(CH₃)₃CNH₂* + O* -> (CH₃)₃CNH* + OH* on Mo (110) by optB88-vdW//rev-vdW-DF2 (remark: the same calculation in rev-vdW-DF2 missed its lab check; a lower minimum lies just before the saddle) -> activation barrier from the separately adsorbed reactants 0.92 eV
amorphous InGaZnO4, O atom (neighbours Ga at 1.85 Å (which has 4 O), Zn at 2.01 Å (4 O), Ga at 2.09 Å (5 O), Zn at 2.21 Å (5 O); 3.75 Å from the defect) at an O vacancy (charge 0; the missing O was bonded to 2 In and 1 Zn; nearest metals In at 1.8 Å, In at 1.8 Å, Zn at 2.9 Å, Zn at 3.4 Å and Ga at 3.6 Å), 1 eV broadening, energy scale calibrated to ZnO's measured peak by r2SCAN with half a core hole (remark: not checked against measurements; a learned potential made the glass) -> peak cross-section of the O K-edge absorption (1st of 3 peaks) 1.12 Mb, peak cross-section of the O K-edge absorption (2nd of 3 peaks) 1.17 Mb, peak cross-section of the O K-edge absorption (3rd of 3 peaks) 0.53 Mb
reaction IrCp(CO)2(g) + 1/2 HCHO(g) → Ir(s) + CpH(g) + 5/2 CO(g) by optB88-vdW//rev-vdW-DF2 (remark: this method missed its lab check, putting depositions too far uphill) -> electronic reaction energy 1.30 eV, reaction free energy with each gas at 1 bar (200 °C) -0.21 eV, reaction free energy with each gas at 1 bar (300 °C) -0.50 eV, reaction free energy with each gas at 1 bar (400 °C) -0.78 eV
α-cristobalite SiO₂(101) surface with a single-silanol density of 4.9 nm⁻², reaction O-SiMe2(NMe2)* + H → O-SiMe(NMe2)* + CH4 (ligand's removal by a hydrogen atom; following O-H* + SiMe2(NMe2)2 → O-SiMe2(NMe2)* + HNMe2; the grafted Si is bonded to one O of the surface), surface cell area 1.63 nm² by r2SCAN+rVV10 (remark: not checked against measurements) -> adsorption energy before reaction (negative if bound) -0.05 eV, reaction energy (from the separated reactants to the separated products) -0.65 eV, reaction energy (from the separated reactants to the adsorbed products, before desorption) -0.84 eV, desorption energy of the gaseous product 0.18 eV
an O vacancy in amorphous In2O3, 180-atom sample no. 5 by DD-PBE0 (remark: a learned potential made the glass; not checked against measurements) -> long-range migration barrier from the deepest site (charge +2) 1.15 eV
freestanding HfO₂ membrane with (010) faces and 6 cation layers, derived from the monoclinic P21/c polymorph, NH₃ coverage of 2 per 26 Å² on each side by HSE06 on r2SCAN+rVV10 geometries (remark: not checked against measurements) -> surface energy (mean of both faces, relative to the crystal and free NH3 at 0 K) 0.8 J/m², energy relative to the bulk monoclinic (P21/c) phase and free NH3 at 0 K 219.7 meV per cation, energy change from the bare film (per NH3 taken up, negative if favorable) -0.518 eV
3-atom Bi cluster on Si(100)-(2×1):H with one H on each dimer atom, energetically best mounded or standing shape by r2SCAN+rVV10 -> shortest Bi-Bi distance within the cluster 2.86 Å, shortest distance to a surface H atom 2.94 Å, net Bader charge on the cluster 0.14 e, net Hirshfeld spin moment on the cluster 0.8 μB, adhesion energy against the free cluster frozen in this shape (positive if bound) 0.49 eV
non-crystalline In–Ga–Zn oxide with [In]:[Ga]:[Zn] = 5:1:6, O atom (of a hydroxyl; neighbours Zn at 2.03 Å (which has 4 O), In at 2.25 Å (6 O), In at 2.33 Å (6 O); H at 0.971 Å; 0.97 Å from the defect) at interstitial H (charge +1; as a hydroxyl; nearest metals Zn at 2.4 Å, Zn at 2.6 Å, In at 2.7 Å, In at 2.9 Å and Zn at 3.0 Å) by HSE06 on r2SCAN geometries (remark: such values missed their lab check; a learned potential made the glass) -> quadrupole coupling C_Q of ¹⁷O -6.53 MHz, field-gradient asymmetry η 0.10
BHCl2 adsorbed on Ru(0001) by r2SCAN+rVV10//rev-vdW-DF2 (remark: the same calculation in rev-vdW-DF2 missed its lab check on binding energies) -> harmonic free energy of adsorption at 10 Pa (200 °C) -1.27 eV, harmonic free energy of adsorption at 10 Pa (300 °C) -1.01 eV, harmonic free energy of adsorption at 10 Pa (400 °C) -0.76 eV
cubic aluminum in Fm-3m, cubic, [010]-oriented step edge on the (100) face, stepped (501) face without reconstruction, monolayer steps, 10.0 Å terrace width, mean of the 8-coordinate Al atoms counting bonds up to 3.41 Å by GGA-PBEsol -> outward displacement from the bulk site (normal to the vicinal surface) 0.02 Å, mean change in its bond lengths from the bulk 0.1 %
In single atom + 2 V_S2 (adjacent columns) in free-standing 1H-MoS₂ monolayer, at its adsorption site by r2SCAN+rVV10 -> Bader charge of In 0.56 e, Hirshfeld moment of In 0.01 μB, net spin moment 1 μB, shortest In-Mo distance 3.31 Å
the gas-phase reaction CuF → Cu + F by PBE0-D3(BJ) -> reaction enthalpy at 298 K 387.5 kJ/mol, reaction entropy at 298 K and 1 bar 99 J/(mol K)
initially bare α-Al₂O₃(0001) slab carrying 10.2 adsorbed HCl per nm², surface unit cell of 1.37 nm² by r2SCAN+rVV10 (remark: a rebuilt layer, which a real surface needn't reach) -> mean Bader charge before the modification (surface O bonded to 1 H of the added atoms) -1.71 e, mean Bader charge after the modification (surface O bonded to 1 H of the added atoms) -1.51 e, mean length of the intact back bonds to Al before the modification (surface O bonded to 1 H of the added atoms) 1.827 Å, mean length of the intact back bonds to Al after the modification (surface O bonded to 1 H of the added atoms) 1.895 Å
non-crystalline In–Ga–Zn oxide with [In]:[Ga]:[Zn] = 4:1:1, In atom (bonded to 6 O; 3.95 Å from the defect) at interstitial H (charge -1; as H on metal; nearest metals In at 1.8 Å, Zn at 2.1 Å, In at 2.6 Å, Zn at 2.8 Å and In at 3.0 Å) by r²SCAN (remark: such values missed their lab check, which had only other elements; a learned potential made the glass; usually not the lowest form at this charge) -> quadrupole coupling C_Q of ¹¹⁵In 156 MHz, field-gradient asymmetry η 0.68
F on O's site in amorphous In-Ga-Zn oxide (In:Ga:Zn = 2:1:2), at an O site originally bonded to Ga at 1.82 Å, Ga at 1.85 Å, Zn at 1.98 Å by r²SCAN (remark: a learned potential made the glass; not checked against measurements; one site in one model) -> reaction energy of filling the O vacancy (negative if favourable) (from ½F2, charge 0 when empty and +1 when filled, Fermi level at the conduction band minimum) -4.90 eV, reaction energy of filling the O vacancy (negative if favourable) (from ½F2, charge +2 when empty and +1 when filled, Fermi level at the conduction band minimum) -4.10 eV
gas-phase reaction Ta2(CH3O)10 → 2 Ta(CH3O)5 by RPBE//PBE0-D3(BJ) (remark: not checked against measurements) -> dissociation enthalpy at 298 K 11.1 kJ/mol